Simulation summary

According to PW6B95-D3(BJ)//ωB97X-D3(BJ), the gas-phase association complex of HfCl4 and cyclo-(OSiH2OSiH2OSiH2) preceding formation of Hf(OSiH2OSiH2OSiH2Cl)Cl3 (singlet; second reactant: a molecular model of a siloxane ring of three Si; surface modeled: silica) (remark: not checked against measurements) has an enthalpy at 298 K with respect to the infinitely separated reactants of -50.0 kJ/mol.
At the LAK on r2SCAN geometries level, an O atom (neighbours Ga at 1.85 Å (which has 4 O), Ga at 1.95 Å (5 O), In at 2.11 Å (4 O); 2.51 Å from the defect) at an O vacancy (charge +1; the missing O was bonded to 3 In and 1 Ga; nearest metals In at 2.1 Å, In at 2.2 Å, In at 2.3 Å, Ga at 2.3 Å and Ga at 3.3 Å) in InGaZnO4 in the amorphous phase (remark: not checked against measurements; a learned potential made the glass; it may ionize in a larger cell; this form is never the stable one in HSE06) shows an A_iso(¹⁷O) of -63.5 MHz, a principal ¹⁷O HFCC (smallest in magnitude) of -57.1 MHz, an intermediate-magnitude principal value of the ¹⁷O hyperfine tensor of -57.3 MHz and a principal ¹⁷O HFCC (largest in magnitude) of -76.1 MHz.
According to binary-encounter-Bethe (BEB) theory on Hartree-Fock orbitals with an ωB97M-V threshold, gaseous Zr(OMe)4 (name: tetramethoxozirconium) (remark: not checked against measurements; Hartree-Fock's electronic state may differ from DFT's) has a total electron impact ionisation cross-section at 70 eV of 21.4 Å², a total electron impact ionisation cross-section at 100 eV of 21.4 Å², a total electron impact ionisation cross-section at 200 eV of 17.8 Å², a total electron impact ionisation cross-section at 500 eV of 10.8 Å² and a total electron impact ionisation cross-section at 1000 eV of 6.63 Å².
At the a mean-field microkinetic model on rev-vdW-DF2 (worse than guessing on published processes) level, NiSi growth by thermal ALD (Ni(C3H5)(C5H5) → SiH3N(CH3)2) on NiSi(111) with mixed Ni/Si termination (doses: 10 Pa for 2 s then 100 Pa for 10 s, with 5 s purges) (remark: this model missed its lab check; the model has no sink for the precursor's carbon, so any that stays limits growth; no growth of NiSi, with solid C favoured; that may be false, as this functional puts deposition too far uphill) shows a net Ni GPC at 400 °C of 0.00 atoms/nm² and a net Si GPC at 400 °C of 0.00 atoms/nm².
At the rev-vdW-DF2 level, Si-terminated hexagonal MoSi2(10-11) with adsorbed SiCl2F (remark: this method missed its lab check) shows a ΔEf [HF(g)/SiH4(g)/HCl(g)/H2(g) reference] of -3.58 eV.
According to PBEsol (partly with r2SCAN force constants) + T-matrix and Boltzmann transport, P on Al's site in AlSb (F-43m) (neutral, 1e20 defects/cm³) (remark: the same calculation in r2SCAN missed its lab check; from a small supercell, whose images affect the defect strongly) has a lattice thermal conductivity at room temperature with defect scattering from the mass difference only of 40.6 W/m-K and a lattice thermal conductivity κL at room temperature including only the force-constant perturbation of the defect of 15.1 W/m-K.
At the HSE06 on r2SCAN geometries level, an O atom (bonded to 2 In and 2 Zn at 1.89 to 2.16 Å) in amorphous In-Ga-Zn oxide (In:Ga:Zn = 4:2:3) (defect-free, quenched sample 4) (remark: such values missed their lab check; a learned potential made the glass) shows a ¹⁷O QCC (C_Q) of -2.45 MHz.
According to r2SCAN ΔSCF, a Ga atom (neighbours O at 1.79, 1.85, 1.90 and 1.93 Å; nearest metal Ga at 2.71 Å; 3.42 Å from the defect) at an O vacancy (charge +2; the missing O was bonded to 3 Ga; nearest metals Ga at 1.8 Å, Ga at 2.2 Å, Ga at 2.4 Å, Ga at 2.4 Å and Ga at 3.2 Å) in Ga2O3 in the amorphous phase (remark: not checked against measurements; a learned potential made the glass; includes a lasting rearrangement of the glass; without the cell's charged background, about 0.2 eV higher per unit of positive charge) has a Ga 2p core-level shift (CLS) from the mean Ga binding energy in the pristine film of 0.39 eV.
At the rev-vdW-DF2 level, cyclo[CCHCHCHCH] on the Ni termination of δ-Ni2Si(100) (cell axes b < a < c) shows a d_min(C–Ni), adsorbate C to surface Ni of 1.93 Å, a d_max(C-C) within the adsorbate of 1.47 Å and a C–H bond distance in the adsorbate of 1.09 Å.
At the HSE06 on r2SCAN geometries level, an O atom (bonded to 1 In and 3 Zn; 3.42 Å from the defect) at interstitial H (charge +1; as a hydroxyl; nearest metals Zn at 2.3 Å, Zn at 2.4 Å, Zn at 2.5 Å, Zn at 2.6 Å and Zn at 2.7 Å) in amorphous indium-zinc oxide (1:3 In:Zn) (remark: such values missed their lab check; a learned potential made the glass) shows a ¹⁷O QCC (C_Q) of 2.19 MHz.
According to r2SCAN, an ordered alloy formed by replacing 1 out of every 16 Si atoms with Ga in Si (silicon) (Fd-3m) (F-43m Si15Ga cell, zero net charge, [111] tensile loading, transverse and shear stresses relaxed) has a lateral strain ε_lat parallel to [1-10] at 1% axial extension of -0.3 %, a lateral strain ε_lat parallel to [1-10] at 2.5% axial extension of -0.6 %, a lateral strain ε_lat parallel to [1-10] at 5% axial extension of -1.1 %, a lateral strain ε_lat parallel to [1-10] at 7.5% axial extension of -1.5 %, a lateral strain ε_lat parallel to [1-10] at 10% axial extension of -1.7 % and a lateral strain ε_lat parallel to [1-10] at 12.5% axial extension of -1.9 %.
At the HSE06+rVV10 on r2SCAN+rVV10 geometries level, a single Al atom on free-standing graphene with a V_C monovacancy, 6% biaxial tensile strain (remark: the same calculation in r2SCAN+rVV10 missed its lab check) shows a binding energy at the most stable site, relative to the free atom (positive = bound) of 8.40 eV and a ΔE at the most stable site, relative to an adatom on the defect-free sheet of -6.79 eV.
At the r2SCAN level, an O atom (bonded to 4 In; to 3 In without the defect; 2.91 Å from the defect) at interstitial H (charge -1; as H on metal; nearest metals In at 1.9 Å, In at 1.9 Å, Zn at 3.0 Å, Ga at 3.3 Å and In at 3.4 Å) in amorphous In-Ga-Zn oxide (In:Ga:Zn = 2:2:1) (remark: not checked against measurements; a learned potential made the glass; usually not the lowest form at this charge; without the cell's charged background, about 0.2 eV higher per unit of positive charge; with the core hole its sign may differ) shows an initial-state O 1s binding energy relative to the average for oxygen in the defect-free film of -0.29 eV and an O 1s binding energy shift without final-state effects, relative to the same atom in the absence of the defect of -0.01 eV.
According to RPBE//r2SCAN+rVV10, the reaction SiH4(g) → SiH3* + H* (dissociative adsorption; SiH3 goes to the Ge atom and H to the Si atom) at two neighbouring rebonded atoms at a step's foot (bare Si and bare Ge) on otherwise H-covered Si(001)-(2×1) with SB steps (rebonded) (A = 4.73 nm² per surface cell) (remark: not checked against measurements) has an adsorption energy prior to reaction, negative for binding of -0.07 eV and a reaction energy with the separated reactants as the zero of energy, to the product of -1.84 eV.
At the ωB97X-D3(BJ) level, the transition state of the gas-phase reaction MoO2Br2 + cyclo[OSiH2OSiH2OSiH2OSiH2] → MoO2(OSiH2OSiH2OSiH2OSiH2Br)Br (singlet path; second reactant: a molecular model of a siloxane ring of four Si; surface modeled: silica) shows a r(Mo–Br) for the bond being broken of 2.63 Å, a Mayer bond order of the breaking Mo–Br bond of 0.60, a r(Si–O) for the bond being broken of 1.92 Å, a Mayer bond order of the breaking Si–O bond of 0.56, an incipient Mo–O bond distance of 2.05 Å and a Mayer bond index for the forming Mo-O bond of 0.43.
At the r2SCAN-D4/SMD//B3LYP-D4 level, the aqueous cleavage of the Ga-O bond of Ga(OH)2(H2O)-OIn(OH)2(H2O) (a cluster model of an oxide of In, Ga, Zn or Sn, such as IGZO or ITO) by HCl (3 further explicit waters, etchant at 1 mol/L, its parts already together, a path on which the metal first binds the new group) (remark: this method missed its lab check; rough, as its top isn't a saddle; the metal has fewer neighbors than in many solids, so may react far more easily than its film; the metal may hold too few waters; ωB97M-V's barriers on metals are below measured ones; forms with a further bridge, which can be much lower, were left out) shows a Δ‡G at 25 °C (greatest increase from the reactants or any preceding local minimum) of 29.6 kJ/mol and a per-bond log10 TST rate (rate in s⁻¹) for 1 M preassociated etchant at T = 25 °C of 7.6.
At the CCSD(T)//ωB97X-D3(BJ) level, the gas-phase dissociation InMe(O2CH) → In(O2CH) + CH3 (remark: not checked against measurements) shows an energy required to break the bond at T = 0 K of 0.67 eV.
At the ωB97M-V/SMD//B3LYP-D4 with no outer waters level, the aqueous conversion of [Sr(C2H6O7P2)(H2O)5] (square antiprismatic, singlet, ligand bound by 1 alcohol OH and 2 phosphoryl O, protonated at coordinated alcohol O and phosphoryl O ×2) to [Sr(C2H6O7P2)(H2O)7] (capped square antiprismatic, singlet, ligand bound by 1 alcohol OH and 1 phosphoryl OH, protonated at coordinated alcohol O, coordinated phosphoryl O and phosphoryl O) (balanced by liquid water; ligand, in any protonation state: 1-hydroxyethane-1,1-diphosphonate) (remark: not checked against measurements) shows a standard free energy change ΔG° at 25 °C of 20.9 kJ/mol.
At the HSE06 level, Ru on Al's site in GaAl7N8 (Cm) (an ordered alloy, on the 4b site with 4 N neighbours at a mean 1.89 Å) shows a full width at half maximum of the emission band at room temperature for hole capture at charge 0 of 0.60 eV.
At the r2SCAN+rVV10 level, perovskite BaTiO3 with 1 Y for Ti and 1 Nb for Ti in 8 formula units (lowest arrangement found, stress-free, space group Cm, pseudocubic axes a ≤ b ≤ c) (remark: this method missed its lab check; the cell is polar, so this may be a frozen ferroelectric's response) shows an ω_soft (E ∥ a) of 148 cm⁻¹, a soft-mode frequency along the b axis of 148 cm⁻¹, a soft-mode frequency (E ∥ c) of 162 cm⁻¹, a soft-mode fraction of the ionic dielectric constant along a of 0.09, a relative weight of the soft mode in the phonon part of the permittivity (E ∥ b) of 0.09 and a soft-mode share of the c-axis lattice permittivity of 0.28.
At the r2SCAN on HSE06 geometries level, Al-site Zn in alpha-alumina (R-3c) (charge +1, spin 1, about C3 symmetry, nucleus: Al with 6 O at 1.84 to 1.98 Å, 1.9 Å from the atom with the most spin, mean of 3 alike) (remark: the sign means little, as η is near 1) shows an aluminum-27 nuclear quadrupole coupling eQV_zz/h of -1.95 MHz.
According to binary-encounter-Bethe (BEB) theory on Hartree-Fock orbitals with an ωB97M-V threshold, gaseous SnH(OH)2 (name: hydridodihydroxotin) (remark: not checked against measurements) has a total electron impact ionisation cross-section at 70 eV of 7.41 Å², a total electron impact ionisation cross-section at 100 eV of 7.32 Å², a total electron impact ionisation cross-section at 200 eV of 5.95 Å², a total electron impact ionisation cross-section at 500 eV of 3.57 Å² and a total electron impact ionisation cross-section at 1000 eV of 2.18 Å².
According to optB86b-vdW on r2SCAN geometries, migration of the Ru interstitial in W (tungsten) (Pm-3n) (remark: not checked against measurements) has a formation energy of the highest transition state for Ru migration, referenced to bulk Ru of 7.16 eV.
According to scalar-relativistic MP2, the H + Lu system (two neutral atoms in free space) (lowest-energy state found, with respect to the isolated atoms) (remark: not checked against measurements) has a two-body interaction energy at 0.3 Å separation of 484.2 eV, a two-body interaction energy at 0.35 Å separation of 330.0 eV, a two-body interaction energy at 0.4 Å separation of 233.3 eV, a two-body interaction energy at 0.45 Å separation of 168.9 eV, a two-body interaction energy at 0.5 Å separation of 124.1 eV and a two-body interaction energy at 0.6 Å separation of 69.33 eV.
According to r2SCAN+rVV10, the band of the Si-N stretch of NH2 bonded to Si (mixed with the motion of the slab's own bonds; 2 modes per cell) at the reacting site before the step N-H* + SiMe2(NMe2)2 → N-SiMe2(NMe2)* + HNMe2 on NH2/NH-terminated β-Si3N4(0001) (6.0 NH2 nm⁻², 6.0 NH nm⁻²) (in-plane cell area of 1.5 nm²) has a ⟨d⟩ of the stretching bonds of 1.728 Å, an interatomic force constant along the bond axis, from the Cartesian Hessian of 20.2 eV/Å² and a contribution of the assigned motion to the band of 69 %.
At the r2SCAN+rVV10 level, one K atom on free-standing monolayer 1H-WS2 with a vacancy of one W and three of its S neighbours (cut from the upper face) (at the transition state for passing through) shows an atom height above the monolayer mid-plane of -0.47 Å, a K Bader charge of 0.71 e, an atomic moment of potassium by Hirshfeld analysis of 0.02 Bohr magnetons, a N↑ − N↓ of 1 Bohr magnetons, a distance of closest approach between K and S atoms of 2.72 Å and a distance of closest approach between K and W atoms of 3.17 Å.
At the r2SCAN with semicore states level, an O atom (bonded to 2 Ga and 2 Zn at 1.90 to 2.06 Å) in amorphous In-Ga-Zn oxide (In:Ga:Zn = 1:3:2) (defect-free, quenched sample 1) (remark: such values missed their lab check; a learned potential made the glass) shows a ¹⁷O QCC (C_Q) of 3.36 MHz.
At the scalar-relativistic PBE0 level, the He + Cs system (two neutral atoms in free space) (energies in the center-of-mass system, collision at zero impact parameter, lowest state found) (remark: not checked against measurements) shows a closest-approach distance at 1 eV of 2.095 Å, a closest-approach distance at 3 eV of 1.759 Å, a closest-approach distance at 10 eV of 1.380 Å, a closest-approach distance at 30 eV of 1.029 Å, a closest-approach distance at 100 eV of 0.720 Å and a closest-approach distance at 300 eV of 0.4878 Å.
According to HSE06 on r2SCAN geometries, an interstitial Ga atom in organosilicate glass (SiCOH) with one methyl per three Si atoms (q = +2, EF = Eg/2 above the VBM, average of the lowest-energy sites of all cells) (remark: not checked against measurements; the glass is a bond-switching model) has an E_sol vs. isolated Ga atom of 1.57 eV.
At the B2GP-PLYP-D3(BJ)//ωB97X-D3(BJ) level, gaseous ZrCl2 (name: zirconium dichloride) (remark: not checked against measurements) shows an IE_ad of 7.23 eV, a vertical EA of 1.33 eV, an AEA of 1.47 eV and a first VDE of the corresponding monoanion of 1.50 eV.
According to r2SCAN, a freestanding 1.12 nm (110) film of Mo (molybdenum) (Im-3m) (5 atomic layers thick, top surface covered by an ordered hydrogen overlayer at 7.1 atoms nm⁻², T = 300 K, current ∥ [1-1-1]) (remark: not checked against measurements) has a ballistic conductance per unit width G/W of 16.8 G₀/nm, a Sharvin conductance per unit area of 1.16 ×10¹⁵ S/m², a Sharvin conductance per unit area relative to the bulk value of 0.967, a conductivity normalised by its bulk value at the same constant τ of 0.669 and a ballistic conductance normalized to the clean-film value in the same crystallographic direction of 0.877.
According to r2SCAN ΔSCF on r2SCAN+rVV10 geometries, a surface Hf atom (bonded to 6 O and H; 1.6 Å below the adsorbate-free surface's top heavy atom) beside the adsorbed product of the step O-Hf(NMe2)3* → O-HfH(NMe2)2* + MeN=CH2 (earlier: Hf(NMe2)4 binds at O-H and loses NMe2 as HNMe2) on hydroxylated monoclinic HfO2 (-111) facet with 2.3 terminal OH and 2.3 μ-OH groups per nm² (adsorbed at an areal density of 0.76/nm²) (remark: its lab check passed, but had no case like this; its calibration, in a metal, may not carry over; the product may have lower forms; less sure for a transition metal in a compound) has a binding energy Eb of the hafnium 4f7/2 level with respect to the vacuum level of the surface without adsorbates (calibrated to one measured line) of 21.33 eV.